r2SCAN on HSE06 geometries predicts that a native Hf interstitial in monoclinic HfO2 (charge +1, spin 1/2, about C1 symmetry, nucleus: Hf with 7 O at 2.11 to 2.47 Å and 2 Hf at 2.56 to 2.72 Å, part of the defect and with the most spin) (remark: hardly checked against measurements for such a metal; the orbital term is left out, and may be large; the isotropic part lacks core polarization) has an isotropic ¹⁷⁷Hf hyperfine coupling a of 169 MHz and an axial ¹⁷⁷Hf hyperfine coupling b (A∥ = a + 2b) of 14.7 MHz.